| Crystal | Symmetry | Case | lab value | Theory | Remark | Formation energy per atom [eV/atom] |
|---|---|---|---|---|---|---|
| GaAlN2 | P3m1 | - | - | PBE | - | -0.93 |
| HfTaTe4 | P2/m | sheet, 1 layer | - | PBEsol | doubtful: it includes the strain energy of another functional's geometry | -0.47 |
| In$_{6}$Te$_{3}$Se$_{2}$S | - | 2D form | - | r2SCAN+D3(BJ) | doubtful: it includes the strain energy of another functional's geometry | -0.50 |
| strontiofluorite (strontium fluoride) | - | - | formation enthalpy = -1218 kJ/mol (298 K) | PBE+D4 | doubtful: it includes the strain energy of another functional's geometry | -3.98 |
| Sc$_{4}$SbAs$_{3}$Se$_{8}$Te$_{4}$ | R3m | - | - | PBE+D3(BJ) | - | -0.75 |
| ScHfCo$_{2}$In | Cmmm | - | - | LDA | - | -0.42 |
| Co$_{3}$Pt$_{2}$Ni$_{3}$ | Pmmm | - | - | PBE | doubtful: it includes the strain energy of another functional's geometry | -0.05 |
| Hf$_{2}$TiCN$_{2}$ | I4/mmm | - | - | r2SCAN+SOC | - | -1.67 |
| Ag$_{2}$Ti$_{3}$TeP$_{6}$O$_{24}$ | R3 | - | - | r2SCAN | - | -2.35 |
| Ag$_{3}$In | C2/m | - | - | PET-OMat-S (machine-learned potential) | - | -0.02 |
| TiSnSe$_{2}$Te$_{2}$ | Pm | - | - | PET-MAD-S 1.6 (machine-learned potential) | doubtful: it includes the strain energy of another functional's geometry | -0.64 |
| NbSn$_{3}$S$_{8}$ | P$\bar{3}$m1 | - | - | PBE+D3(BJ) | - | -0.61 |